Formula  Space group  System  Functional  Remark  Electron affinity [eV]  experimental value
zincblende cadmium(II) oxide  -  (110)-oriented surface, 9.1 Å thin film  DFT (PBEsol)  -  5.16  -
MoW<sub>2</sub>S<sub>5</sub>Se  Cm  two-dimensional structure, 2 layers thick  r2SCAN meta-GGA  doubtful  4.34  -
Al<sub>3</sub>Ga<sub>3</sub>As<sub>2</sub>PSb<sub>3</sub>  P31m  (10-10)-oriented surface, 18.8 Å thin film  DFT (PBE)  -  4.02  -
PbSiC2  P3m1  (11-20) surface, 5.1 Å film  rSCAN  -  4.38  -
Al2SeS  -  sheet  HSE06 hybrid DFT  -  3.72  -
hafnium orthosilicate (HfSiO<sub>4</sub>)  F-43m  (110)-oriented surface, 5.8 Å thin film  DFT (PBEsol)  -  4.38  -
Bi2InSbTe6  Cm  sheet, 2 layers  HSE06 hybrid DFT  doubtful  4.39  -
GaAl<sub>2</sub>P<sub>2</sub>As  P3m1  (11-20)-oriented surface, 7.8 Å thin film  DFT (PBEsol)  -  4.36  -
zincblende gallium(III) nitride  -  (110)-oriented surface, 6.4 Å thin film  HSE06@PBE  -  4.03  GaN (P63mc): electron affinity 4.1 eV
Hf3S5Se  R3  sheet, 1 layer  r2SCAN+D3(BJ)  -  5.02  -
AgLi<sub>4</sub>Cl<sub>5</sub>  I4/mmm  (100)-oriented surface, 5.6 Å thin film  HSE06 hybrid DFT  -  2.95  -
Al<sub>6</sub>Se<sub>5</sub>S  -  two-dimensional structure  SCAN  -  3.85  -
AlInSe<sub>2</sub>  -  two-dimensional structure  DFT (PBEsol)  doubtful  4.36  -
ZrHf<sub>2</sub>S<sub>2</sub>Se<sub>4</sub>  Cm  two-dimensional structure, 1 monolayer  DFT-LDA  -  5.31  -
Mg2Zn2S3Se  P3m1  (11-20) surface, 5.9 Å film  DFT (PBEsol)  -  3.30  -
RuTiTe  F-43m  (110)-oriented surface, 10.7 Å thin film  HSE06 hybrid DFT  -  3.50  -
chalcopyrite lithium selenogallate  -  (110)-oriented surface, 6.2 Å thin film  HSE06@PBE  -  3.20  -
Al<sub>3</sub>GaIn<sub>2</sub>P<sub>3</sub>As<sub>3</sub>  Cm  (010)-oriented surface, 18.2 Å thin film  r2SCAN+D3(BJ)  -  4.04  -
HfZrSe4  C2/m  sheet, 2 layers  DFT-LDA  -  5.45  -
Y2CdZrO6  P21/c  (001) surface, 5.8 Å film  DFT (PBE)  -  3.70  -
InSbSeTe<sub>2</sub>  -  two-dimensional structure  DFT (PBEsol)  doubtful  4.94  -
Au<sub>2</sub>RbCsSe<sub>2</sub>  Amm2  (010)-oriented surface, 7.2 Å thin film  DFT (PBE)  -  2.57  -
GeSi<sub>2</sub>N<sub>4</sub>  P2<sub>1</sub>/m  (010)-oriented surface, 4.5 Å thin film  HSE06@PBE  -  5.02  -
Ga<sub>2</sub>In<sub>2</sub>Te<sub>2</sub>SeS  -  two-dimensional structure  DFT (PBEsol)  -  4.39  -
SnSb<sub>2</sub>Te<sub>4</sub>  R-3m  two-dimensional structure, 2 layers thick  TPSS  -  4.25  -
InYSSe<sub>2</sub>  R3m  two-dimensional structure, 1 monolayer  HSE06@PBE  doubtful  5.11  -
lithium hexafluorostannate (Li<sub>2</sub>SnF<sub>6</sub>)  P-31m  (10-10)-oriented surface, 8.7 Å thin film  r2SCAN+D3(BJ)  -  2.80  -
Zr<sub>3</sub>Se<sub>2</sub>S<sub>4</sub>  P-1  two-dimensional structure, 2 layers thick  vdW-DF-C09  -  5.31  -
MoSSe  P6<sub>3</sub>mc  two-dimensional structure, 4 layers thick  DFT-LDA  doubtful  3.62  -
chalcopyrite CuGaSe2  I-42d  (110) surface, 8.0 Å film  rev-vdW-DF2  -  4.22  CuGaSe2 (I-42d): electron affinity 4 eV
Ag<sub>4</sub>BrClI<sub>2</sub>  I4mm  two-dimensional structure, 1 monolayer  PBE0@PBE  doubtful  3.83  -
Ge<sub>5</sub>Si<sub>3</sub>C<sub>2</sub>  Cm  (010)-oriented surface, 3.7 Å thin film  DFT-LDA  -  4.36  -